CCH2CHC* → CCHCHC* + H* on Ir(211) by harmonic transition-state theory on r2SCAN+rVV10//rev-vdW-DF2 (remark: the same calculation in rev-vdW-DF2 missed its lab check on barriers) -> log10 of the rate constant of the forward reaction in s⁻¹ at 200 °C 4.4, log10 of the rate constant of the forward reaction in s⁻¹ at 300 °C 5.9, log10 of the rate constant of the forward reaction in s⁻¹ at 400 °C 7.0, 300 °C reverse rate constant per site at unit coverages, log10(k/s⁻¹) 1.8
reaction (MeCp)* → cyclo[C(CH2)CHCHCHCH]* + H* on Pt(111) by optB88-vdW//rev-vdW-DF2 (remark: the same calculation in rev-vdW-DF2 missed its lab check) -> reaction barrier measured from the adsorbed reactant 0.86 eV
bare monoclinic HfO2(-111) substrate, ordered monolayer of the phosphonic acid C11H26NO3P (R-PO(OH)2 → RPO3H* + H*, R = 11-aminoundecyl, H* on a surface anion), molecules packed at 2.29 per nm², 1 to a cell by BEEF-vdW on rev-vdW-DF2 geometries (remark: not checked against measurements; protons moved, so the layer isn't quite the equation's product) -> reaction energy per molecule relative to the uncoated surface and gas-phase molecules (negative = favorable) -3.69 eV
bare Mo(110) versus amorphous SiO2 with 4.1 OH per nm², initial uptake of MoOCl4 after the inhibitor pyridine (100 Pa; a layer with a one-molecule gap in each cell wherever it stays), precursor at 10 Pa by transition-state theory on optB88-vdW//r2SCAN+rVV10 (no better than guessing on published processes) (remark: r2SCAN+rVV10 missed its lab check on sticking probabilities; first steps on ideal surfaces, not a film's selectivity; one patch of a glass that a learned potential made; the slab has a lower form; this approach missed its lab check on selectivity; uptake on Mo(110) is rough) -> orders of magnitude by which uptake on Mo(110) is faster than on SiO2 at 250 °C 1.1, orders of magnitude by which uptake on Mo(110) is faster than on SiO2 at 400 °C 1.9, orders of magnitude by which uptake on Mo(110) is faster than on SiO2 at 550 °C 2.4
the gas-phase reaction BiH2(SMe) → BiH + MeSH by PBE0-D3(BJ) (remark: not checked against measurements; the products need a change of spin) -> single-step enthalpy barrier at 298 K 109.9 kJ/mol, entropy change from reactants to transition state at 298 K and 1 bar, one step 3 J/(mol K)
polar Pca2₁ ZrO2 containing Zn on 3.12% of cation sites together with compensating O-site vacancies on 1.56% of O sites, single-domain (001) epitaxial film at -2% in-plane biaxial strain, single Zr31ZnO63 SQS, 1 ∥ long axis, 3 ∥ polarization defined relative to the fluorite phase by r2SCAN (remark: not checked against measurements; functionals disagree widely) -> d33,f along the film normal -1.72 pm/V
In-Zn-O in the amorphous phase (In:Zn at. ratio 1:3), O atom (bonded to 1 In and 3 Zn; 3.06 Å from the defect) at interstitial H (charge +1; as a hydroxyl; nearest metals Zn at 2.5 Å, Zn at 2.5 Å, Zn at 2.6 Å, Zn at 2.6 Å and Zn at 2.6 Å) by LAK on r2SCAN geometries (remark: such values missed their lab check; a learned potential made the glass; includes a lasting rearrangement of the glass) -> ¹⁷O quadrupolar coupling constant C_Q 2.53 MHz
antipolar Pbca HfO2 co-doped with 3.12% La and 3.12% Gd on the cation sublattice and charge-compensated by 1.56% vacancies on the O sublattice, zero external stress, random alloy modelled by one Hf30LaGdO63 SQS by LDA (remark: not checked against measurements) -> ΔE relative to the polar Pca2_1 phase -16.3 meV per formula unit
gas-phase reaction Si(SiCl3)(NMe2)3 → Si(NMe2)3 + SiCl3 by a collision-limit estimate on r2SCAN-D4//PBE0-D3(BJ) (remark: not checked against measurements) -> log10 of an upper bound on the high-pressure rate constant in s⁻¹ at 200 °C -15.0, log10 of an upper bound on the high-pressure rate constant in s⁻¹ at 300 °C -8.8, log10 of an upper bound on the high-pressure rate constant in s⁻¹ at 400 °C -4.5
boron-doped SiGe (F-43m) with a dopant concentration of 2.2×10²⁰ atoms/cm³ (0.926% of the silicon replaced), long-range-ordered alloy, regularly spaced neutral dopants, constrained to the pristine r2SCAN cell by r2SCAN (remark: not checked against measurements) -> SOC correction to E_V − E_F in a rigid-band model of the pristine host at equal hole density 0.051 eV
CHNH2 adsorption on Ru/Si-terminated CsCl-type RuSi(110) by optB88-vdW//rev-vdW-DF2 (remark: the same calculation in rev-vdW-DF2 missed its lab check) -> formation energy (gas-phase references: CH4, NH3, H2) 1.20 eV
gas-phase reaction Ta(NEtMe)5 → TaH(NEtMe)4 + MeN=CHMe by r2SCAN-D4//PBE0-D3(BJ) (remark: not checked against measurements) -> reaction enthalpy at 298 K 137.6 kJ/mol